{"formula": "ReMo3S5Te3", "sg": "P3m1", "xc": "DFT (PBE)", "DOS near EF (about ±0.4 eV) [states/eV per atom]": 0.258}
{"formula": "LiMoPO5", "sg": "Pnma, #62", "xc": "DFT (LDA)", "DOS near EF (about ±0.4 eV) [states/eV per atom]": 0.272, "spin polarization around the Fermi energy [%]": 11.54, "largest local magnetic moment (spin contribution) [μ_B]": 0.759}
{"formula": "CuZnO2", "sg": "Ima2, #46", "xc": "DFT (LDA)", "DOS near EF (about ±0.4 eV) [states/eV per atom]": 0.726, "spin polarization around the Fermi energy [%]": -6.90, "largest local magnetic moment (spin contribution) [μ_B]": 0.131}
{"formula": "Ca2Mn2N", "sg": "P4/mmm, #123", "case": "+1% biaxial strain parallel to (001), zero out-of-plane strain", "xc": "DFT (PBEsol)", "DOS near EF (about ±0.4 eV) [states/eV per atom]": 0.857}
{"formula": "Hf2CN", "sg": "C2, #5", "case": "+2.25% biaxial strain parallel to (001), zero out-of-plane strain", "xc": "DFT (PBE)", "DOS near EF (about ±0.4 eV) [states/eV per atom]": 0.240, "E(ε) − E(0) [meV per atom]": 21.79, "direction-averaged in-plane stress σip (positive for tension) [GPa]": 12.59}
{"formula": "SrSiSb", "sg": "R3", "xc": "PBE+SOC", "DOS near EF (about ±0.4 eV) [states/eV per atom]": 0.426}
{"formula": "ZnNiCo4S8", "sg": "F-43m", "xc": "DFT (PBE)", "remark": "doubtful", "DOS near EF (about ±0.4 eV) [states/eV per atom]": 0.525}
{"formula": "Ti6Ni16Ge7", "sg": "Fm-3m", "case": "+2.4% biaxial strain in the (110) plane", "xc": "DFT (r2SCAN)", "DOS near EF (about ±0.4 eV) [states/eV per atom]": 0.668}